First-principles data

r²SCAN+rVV10 predicts that one Cd atom on suspended single-layer 1T-HfSe2 with a closest-spaced pair of V_Se, one per face (as adsorbed) (remark: the spin state depends on the k-mesh) has a Hirshfeld moment on Cd of 0.00 μB and a total magnetization of 0.0 μB.